Computed values

4H-silicon carbide, migration of the Ta interstitial, q=0, unpaired electrons: 1 by HSE06 (remark: this method missed its lab check) -> diffusion barrier in the (0 0 1) plane 1.96 eV
zinc-blende indium phosphide, migration of the F interstitial, q=-1 by RPA+ on r2SCAN's orbitals (remark: not checked against measurements) -> migration energy for three-dimensional diffusion 1.08 eV
bulk 2H-tungsten disulfide, migration of the Sn interstitial, q=+2 by r2SCAN (remark: r2SCAN's barrier changed by -0.31 eV from the smaller supercell to the larger, so it may not be converged in the cell's size) -> migration energy in the (0 0 1) plane 1.40 eV
TiO2 (space group P42/mnm), Pd migration by the interstitial mechanism, rutile, charge +2 by r2SCAN -> migration energy (Em) parallel to [0 0 1] 0.85 eV, three-dimensional diffusion barrier (upper limit) 1.38 eV
zinc-blende gallium antimonide, migration of the Pt interstitial, q=0 by HSE06 -> migration energy for three-dimensional diffusion 0.53 eV
zinc-blende boron nitride, migration of the Fe interstitial, q=+2 by CCSD(T) embedded in RPA+ (remark: At the highest saddle the closed shell isn't the lowest electronic state; this method missed its lab check) -> migration energy for three-dimensional diffusion 3.72 eV
ordered ferroelectric HZO, migration of the In interstitial, q=+1 by RPA+ on r2SCAN's orbitals (remark: this method missed its lab check) -> energy barrier to migration along [1 0 0] 1.43 eV
α-quartz silica, diffusion of O-site N via O vacancies, q=-1 by r2SCAN (remark: At the highest saddle the closed shell isn't the lowest electronic state; this method missed its lab check) -> energy barrier to migration along [0 0 1] 4.83 eV
β-gallium oxide, migration of the Cu interstitial, q=+1 by RPA+ on HSE06's orbitals (remark: this method missed its lab check) -> energy barrier to migration along [0 1 0] 0.15 eV
bixbyite scandium oxide, migration of the K interstitial, q=+1 by HSE06 -> migration barrier in all three dimensions 1.92 eV
tetragonal strontium titanate, migration of the Cr interstitial, q=+2, unpaired electrons: 4 by HSE06 (remark: The search reached its limit of time before it had tried every likely hop, so a lower path is likelier than usual; The lowest form's or the saddle's largest moves, in the smaller cell and then in HSE06, add up to over 0.8 Å, so HSE06's value is less sure; In earlier runs, with structures that HSE06 relaxed itself, its barrier was 2.00 eV, so r2SCAN's may not suit this or the later methods; this method missed its lab check) -> migration energy for three-dimensional diffusion 1.87 eV
ZnSe, K migration by the interstitial mechanism, zinc-blende, charge +1 by HSE06 (remark: this method missed its lab check) -> migration energy for three-dimensional diffusion 0.67 eV
diamond-cubic silicon, migration of the Cu interstitial, q=+1 by CCSD(T) embedded in RPA+ -> migration energy for three-dimensional diffusion 0.11 eV
zinc-blende ZnS, migration of the Si interstitial, q=+4 by RPA+ on HSE06's orbitals (remark: In r2SCAN a form with the displaced host atom further from the guest, or the host further rearranged, lies up to 0.5 eV below the lowest compact form; this method missed its lab check) -> migration energy for three-dimensional diffusion 2.42 eV
wurtzite zinc oxide, diffusion of O-site S via O vacancies, q=+2 by RPA+ on HSE06's orbitals (remark: this method missed its lab check) -> diffusion barrier in the (0 0 1) plane 1.63 eV
corundum alumina, diffusion of Al-site Zn via Al vacancies, q=-4 by RPA+ on r2SCAN's orbitals (remark: The guest and the vacancy have formal charges of one sign, so they may repel, and be kept together only by the definition; this method missed its lab check) -> energy barrier to migration along [1 2 -1] 2.52 eV
polar orthorhombic hafnium oxide, migration of the Si interstitial, q=0 by HSE06 (remark: this method missed its lab check) -> energy barrier to migration along [0 0 1] 1.39 eV
triclinic Hf3O8Zr (space group P1, No. 1), O vacancy (V_O) diffusion, ion charge: -2, path: the easiest by r2SCAN on a learned potential's paths -> migration energy 0.65 eV
monoclinic zirconia, migration of the Al interstitial, q=+3 by HSE06 (remark: this method missed its lab check) -> diffusion barrier in the (1 0 0) plane 2.31 eV
BAs, Al migration by the interstitial mechanism, zinc-blende, charge +3 by r2SCAN (remark: this method missed its lab check) -> migration energy for three-dimensional diffusion 2.11 eV
ordered zinc-blende As2GaIn, migration of the He interstitial, q=0 by r2SCAN -> diffusion barrier in the (0 0 1) plane 0.48 eV
zinc-blende ZnTe, migration of the Pd interstitial, q=0 by RPA+ on HSE06's orbitals (remark: this method missed its lab check) -> migration energy for three-dimensional diffusion 0.20 eV
AlAs (space group F-43m), Pd migration by the interstitial mechanism, zinc-blende, charge 0 by r2SCAN (remark: The lowest form's or the saddle's largest moves, in the smaller cell and then in HSE06, add up to over 0.8 Å, so HSE06's value is less sure) -> migration barrier in all three dimensions 0.08 eV
C, Sb migration by the interstitial mechanism, diamond-cubic, charge 0, unpaired electrons: 1 by RPA+ on HSE06's orbitals (remark: r2SCAN's value in the smaller cell, where this and the later corrections are taken, differs from the larger cell's by 0.35 eV; The program warned of lost_moment) -> migration energy for three-dimensional diffusion 5.84 eV